Calculated properties

Q: What does DFT (r2SCAN) give for Sm3NiSi2 (space group Pnma)?
A: The ρ is 6.76 g/cm3, the E_compound − E_competing phases is -36 meV per atom and the electronic DOS g(E_F) is 0.40 per eV per atom.

Q: What does DFT (r2SCAN) give for Sr3Ta4O12 (space group Im-3m)?
A: The ρ is 7.68 g/cm3, the E_compound − E_competing phases is 26 meV per atom, the cohesion energy is 6.98 eV per atom and the electronic DOS g(E_F) is 0.18 per eV per atom.

Q: What does r²SCAN+rVV10 give for CdZnPb2As4 (space group I-4)?
A: The ρ is 6.65 g/cm3, the E_compound − E_competing phases is 104 meV per atom, the cohesion energy is 2.74 eV per atom and the electronic DOS g(E_F) is 0.02 per eV per atom.

Task: estimate the r²SCAN+rVV10 result for Rb2NiP2 (space group Cmcm).
Answer: ρ 3.69 g/cm3, E_compound − E_competing phases -37 meV per atom and cohesion energy 3.30 eV per atom

As measured, K2Zn(NH2)4 (P-1) has a density of 1.98 g/cm³ (single crystal, measured density).
Q: What does r²SCAN+rVV10 give for K2Zn(NH2)4 (space group P-1)?
A: The ρ is 2.14 g/cm3, the E_compound − E_competing phases is -18 meV per atom and the cohesion energy is 3.20 eV per atom.

Experiment gives Ta2C (Mo2C type, P-3m1) a density of 14.8 g/cm³ (pycnometer). Experiment gives Ta2C (hexagonal) a cohesive energy of 8.58 eV per atom (atomization energy from thermochemical data at 298 K).
Q: What does DFT (r2SCAN) give for Ta2C (space group P-31m)?
A: The ρ is 15.01 g/cm3, the E_compound − E_competing phases is 61 meV per atom, the cohesion energy is 8.48 eV per atom and the electronic DOS g(E_F) is 0.32 per eV per atom.

Measurements on CaMg2As2 (P-3m1) find a density of 3.4 g/cm³ (Al2CaSi2 type, X-ray density).
Task: estimate the DFT (r2SCAN) result for CaMg2As2 (space group P-3m1).
Answer: ρ 3.40 g/cm3, E_compound − E_competing phases -107 meV per atom and cohesion energy 3.39 eV per atom

Task: estimate the DFT (r2SCAN) result for Sc3Zn11 (space group Immm).
Answer: ρ 6.33 g/cm3, E_compound − E_competing phases 11 meV per atom, cohesion energy 2.33 eV per atom and electronic DOS g(E_F) 0.48 per eV per atom

Task: estimate the r²SCAN+U result for Na2CoGeO4 (space group Pmn2_1).
Answer: ρ 3.77 g/cm3 and E_compound − E_competing phases 28 meV per atom

Task: estimate the DFT (r2SCAN) result for ScZnIn (space group P-62m).
Answer: ρ 6.33 g/cm3, E_compound − E_competing phases 68 meV per atom, cohesion energy 3.04 eV per atom and electronic DOS g(E_F) 0.70 per eV per atom

Task: estimate the DFT (r2SCAN) result for MgSc2O4 (space group Pnma).
Answer: ρ 3.86 g/cm3, E_compound − E_competing phases 166 meV per atom and cohesion energy 6.46 eV per atom

Q: What does DFT (r2SCAN) give for Hf2TiC2 (space group C2/m)?
A: The ρ is 10.16 g/cm3, the E_compound − E_competing phases is 50 meV per atom, the cohesion energy is 7.43 eV per atom and the electronic DOS g(E_F) is 0.33 per eV per atom.

Q: What does DFT (r2SCAN) give for Zr4GaN2 (space group Cmcm)?
A: The ρ is 7.01 g/cm3, the E_compound − E_competing phases is 35 meV per atom, the cohesion energy is 6.40 eV per atom and the electronic DOS g(E_F) is 0.34 per eV per atom.

Task: estimate the DFT (r2SCAN) result for Li3Cu3Ga2 (space group R3m).
Answer: ρ 5.75 g/cm3, E_compound − E_competing phases 25 meV per atom, cohesion energy 2.97 eV per atom and electronic DOS g(E_F) 0.28 per eV per atom

Q: What does DFT (r2SCAN) give for SrAgP (space group P6_3/mmc)?
A: The ρ is 5.37 g/cm3, the E_compound − E_competing phases is -56 meV per atom and the cohesion energy is 3.57 eV per atom.

Task: estimate the r²SCAN+rVV10 result for Cd3Zn2TeSe4 (space group Imm2).
Answer: ρ 5.64 g/cm3, E_compound − E_competing phases 29 meV per atom and cohesion energy 2.76 eV per atom

Q: What does r²SCAN+rVV10 give for Li3Sn4Se8 (space group C2/m)?
A: The ρ is 5.38 g/cm3, the E_compound − E_competing phases is 34 meV per atom, the cohesion energy is 3.41 eV per atom and the electronic DOS g(E_F) is 0.21 per eV per atom.

Task: estimate the r²SCAN+rVV10 result for Sb2SeCl (space group R-3m).
Answer: ρ 5.05 g/cm3, E_compound − E_competing phases 56 meV per atom and cohesion energy 2.84 eV per atom

Q: What does rev-vdW-DF2 give for AlS (space group P6_3/mmc)?
A: The ρ is 2.24 g/cm3 and the E_compound − E_competing phases is 21 meV per atom.

Q: What does DFT-PBEsol give for Sr11In3Ga4 (space group Fm-3m)?
A: The ρ is 4.20 g/cm3, the E_compound − E_competing phases is -4 meV per atom and the electronic DOS g(E_F) is 0.74 per eV per atom.

Q: What does DFT (r2SCAN) give for Ta3Mo (space group Cmmm)?
A: The ρ is 15.28 g/cm3, the E_compound − E_competing phases is 68 meV per atom, the cohesion energy is 7.38 eV per atom and the electronic DOS g(E_F) is 0.98 per eV per atom.

Q: What does DFT (r2SCAN) give for Cu2Al2SeS3 (space group C2)?
A: The ρ is 3.88 g/cm3, the E_compound − E_competing phases is 5 meV per atom and the cohesion energy is 4.21 eV per atom.

Task: estimate the DFT (r2SCAN) result for Cu3SiS4 (space group I-42m).
Answer: ρ 4.14 g/cm3, E_compound − E_competing phases -18 meV per atom, cohesion energy 4.06 eV per atom and electronic DOS g(E_F) 0.83 per eV per atom

Q: What does DFT (r2SCAN) give for cubic Laves phase YPt2?
A: The ρ is 14.23 g/cm3, the E_compound − E_competing phases is 45 meV per atom, the cohesion energy is 6.33 eV per atom and the electronic DOS g(E_F) is 0.45 per eV per atom.